DFT results

Within TASK, Mg_In near the a-Al2O3/bixbyite In2O3(001) interface (distance to interface 1: 3.8 Å, bixbyite In2O3 side) (remark: one site in one model; shallow levels aren't counted) is found to have an energetically favoured defect charge with the Fermi level at the VB edge of bixbyite-type In2O3 of 1 e and a most stable charge state for E_F at the bixbyite In2O3 CBM of -1 e.